When monoclinic NbTaAsP in #7 (+0.5% (010) biaxial strain) is calculated with PBEsol (remark: without LO-TO splitting), the maximum zone-center phonon frequency (no LO-TO splitting) is 376 cm^-1. When orthorhombic NiRuTaW in #47 is calculated with HSE06, the computed band gap is 0.00 eV. We ran r2SCAN0 on stannite SnHgCu$_2$Te$_4$ ((001)-plane biaxial strain: +2.25%, cell clamped out of plane) and found that its computed direct band gap is 1.138 eV, its energy difference ΔE with respect to the unstrained lattice is 10.14 meV per atom and its mean in-plane stress σ$_∥$ (positive = tensile) is 2.262 GPa. When trigonal Sr$_2$TeI$_2$ in #164 is calculated with vdW-DF2 (remark: without LO-TO splitting), the maximum zone-center phonon frequency (no LO-TO splitting) is 143 cm^-1. When monoclinic CdN$_6$ in #5 (at p = 10 GPa) is calculated with rev-vdW-DF2, the computed band gap is 1.36 eV. We ran PBEsol on monoclinic Zn$_3$Mg$_3$S$_2$Se$_4$ in #8 and found that its transverse sound velocity v$_t$ of the polycrystalline aggregate is 2.313 km s⁻¹ and its Debye temperature derived from elastic moduli is 271.7 K. We ran LDA on tetragonal Pb$_3$Si$_{11}$ in #119 and found that its computed band gap is 0.00 eV. When cubic GaPtRhMn in #216 (at the lattice parameters of MnRhPtAl) is calculated with r2SCAN (remark: without LO-TO splitting), the maximum zone-center phonon frequency (no LO-TO splitting) is 242 cm^-1. We ran HSE06 on trigonal FeV$_2$ in #164 and found that its K$_0$ is 248 GPa. When MgCuZn in I4mm is calculated with PBEsol, the electronic DOS in a window of about ±0.2 eV centered on the Fermi energy is 0.249 states/eV per atom, the avg. Fermi velocity v$_F$ is 11.19 10⁵ m/s, the shear modulus (VRH average) is 41.78 GPa, the VRH Young's modulus is 106.6 GPa, the elastic stiffness constant C$_{11}$ is 108.3 GPa and the elastic stiffness constant C$_{12}$ is 70.73 GPa. We ran HSE06 on GeIrF6 in R-3 (remark: doubtful: it relaxed to a cell whose proportions differ from the given one's by over 8%) and found that its formation energy from the elements is -1.74 eV/atom. When YBO3 in Pnma is calculated with HSE06, the computed direct band gap is 5.798 eV. We ran r2SCANh on tetragonal Ga$_2$Se$_2$Te in #109 (-4.5% (110) biaxial strain) and found that its computed direct band gap is 2.452 eV, its energy difference ΔE with respect to the unstrained lattice is 19.53 meV per atom and its mean in-plane stress σ$_∥$ (positive = tensile) is -2.589 GPa. When cubic ordered Hf$_{0.5}$Ti$_{0.5}$Ru in #225 ((001)-plane biaxial strain: +2.4%, cell clamped out of plane) is calculated with HSE06, the electronic DOS in a window of about ±0.2 eV centered on the Fermi energy is 0.163 states/eV per atom, the energy difference ΔE with respect to the unstrained lattice is 28.98 meV per atom and the mean in-plane stress σ$_∥$ (positive = tensile) is 11.86 GPa. When LiCN in Pnma is calculated with HSE06+BSE, the electron–hole binding energy of the lowest direct excitonic state is 3.515 eV, the excitation energy of the lowest-lying bright excitonic state is 3.953 eV and the n(589 nm) with excitonic effects is 1.520. When orthorhombic Zn$_2$PdTi in #59 is calculated with vdW-DF-C09 (remark: doubtful: it includes the strain energy of another functional's geometry), the formation energy from the elements is -0.48 eV/atom. When TaMoS3Te in P3m1 (+2% biaxial strain in the (0001) plane) is calculated with rVV10 (remark: without LO-TO splitting), the maximum zone-center phonon frequency (no LO-TO splitting) is 401 cm^-1. When tetragonal PdNiCo$_4$Y$_6$ in #139 (uniaxial ε_[100] = +2.4%, ε$_⊥$ = 0) is calculated with r2SCAN+rVV10, the total magnetic moment per atom is 0.19 μ_B/atom. We ran r2SCAN on tetragonal Ag$_2$IrTi in #123 and found that its theoretical density is 11.89 g/cc, its average nearest-neighbor distance ⟨d$_{NN}$⟩ is 2.668 Å, its unit-cell edge length a is 3.774 Å, its unit cell dimension c is 4.470 Å and its average Ag-site bond length (12 nearest neighbors) is 2.839 Å. When hexagonal Cu$_5$Au in #189 is calculated with r2SCAN, the electronic DOS in a window of about ±0.2 eV centered on the Fermi energy is 0.299 states/eV per atom. When cubic RhRuTi$_2$ in #225 is calculated with HSEsol, the electronic DOS in a window of about ±0.2 eV centered on the Fermi energy is 0.630 states/eV per atom and the avg. Fermi velocity v$_F$ is 5.041 10⁵ m/s. When rhombohedral zinc silicon nitride in #166 (uniaxially strained by +1.5% along [0001]) is calculated with PBEsol, the energy difference ΔE with respect to the unstrained lattice is 2.522 meV per atom and the longitudinal stress in uniaxial tension (+) or compression (−) is 6.913 GPa. When monoclinic PbCdSr$_2$S$_4$ in #10 is calculated with rev-vdW-DF2, the electron effective mass is 0.26 m₀. When monoclinic InGeGaTe$_3$ in #5 is calculated with HSE06, the computed band gap is 0.00 eV. When WPt2 in Immm is calculated with SCAN+rVV10, the V/N is 14.7 A^3/atom. We ran LMBJ on rhombohedral TaScMg$_2$O$_6$ in #146 (-0.75% (0001) biaxial strain) and found that its computed direct band gap is 5.906 eV. We ran PBEsol on tetragonal Al$_2$GaInN$_4$ in #111 (+0.8% (110) biaxial strain) and found that its computed band gap is 1.77 eV. We ran HISS on BeCdSn2SbAs3 in Cm (-1.2% biaxial strain in the (001) plane) and found that its V/N is 25.7 A^3/atom. When LuZnPO in R-3m is calculated with PBEsol, the K$_0$ is 114 GPa. We ran PBEsol on tetragonal Pt$_2$CaB$_2$C in #139 and found that its electronic DOS in a window of about ±0.2 eV centered on the Fermi energy is 0.148 states/eV per atom, its shear modulus (VRH average) is 74.00 GPa, its VRH Young's modulus is 197.0 GPa, its elastic stiffness constant C$_{11}$ is 272.5 GPa, its elastic stiffness constant C$_{12}$ is 163.4 GPa and its elastic stiffness constant C$_{13}$ is 141.3 GPa. We ran EAM (force field) on triclinic W$_4$Ta in #2 and found that its highest Γ-point phonon frequency of the simulation cell is 224.1 cm^-1. When hexagonal Au$_3$V$_4$ in #191 is calculated with PBEsol, the elastic stiffness constant C$_{33}$ is 298.9 GPa, the elastic stiffness constant C$_{44}$ is 83.65 GPa, the highest Γ-point phonon frequency of the simulation cell is 287.3 cm^-1, the Poisson's ratio (Voigt–Reuss–Hill average) is 0.340, the isotropic aggregate V$_P$ is 4.727 km s⁻¹ and the transverse sound velocity v$_t$ of the polycrystalline aggregate is 2.327 km s⁻¹.